Calculated properties

Formula  Symmetry  Case  Method  Remark  Result  lab value
epsilon-TiH2  I4/mmm  -0.8% biaxial strain in the (001) plane  DFT (PBEsol)  -  lowest optical phonon at the zone centre (negative if imaginary) 1153 cm⁻¹  -
HfSiC2  P-4m2, no. 115  -  r2SCAN+rVV10  without LO-TO splitting  top optical phonon 775 cm-1  -
ordered GaTe0.5Se0.5  R3m, no. 160  -1.2% biaxial strain in the (0001) plane  DFT-LDA  -  volume 26 Å³/atom  -
HfSi3C2Ge2  P3m1, no. 156  -  PET-MAD-S 1.6 (machine-learned potential)  -  shear modulus (Hill average) 51.94 GPa; Young's modulus (Hill average) 137.3 GPa; elastic constant C11 185.7 GPa; elastic constant C12 71.99 GPa; elastic constant C13 112.6 GPa; elastic constant C33 210.2 GPa  -
ordered AlSe0.25S0.75  P-6m2, no. 187  -  PBE+D3(BJ)  -  density 2.646 g/cm³; mean distance to the nearest neighbour 2.346 Å; lattice constant a 3.592 Å; lattice constant c 31.80 Å  -
SnZnS2  Pm, no. 6  -4.5% biaxial strain in the (010) plane, other dimensions held  DFT-LDA  -  computed band gap 0.0 eV  -
strontium hafnate  Cmcm, no. 63  -  DFT (PBE)  -  lattice constant a 8.194 Å; lattice constant b 8.278 Å; lattice constant c 8.248 Å; density 7.458 g/cm³; mean distance to the nearest neighbour 2.198 Å  SrHfO3 (orthorhombic perovskite, Pnma): density 7.6 g/cm³
RuFe  Pm-3m, no. 221  -  SevenNet-0 (machine-learned potential)  -  energy of formation 0.0 eV/atom  -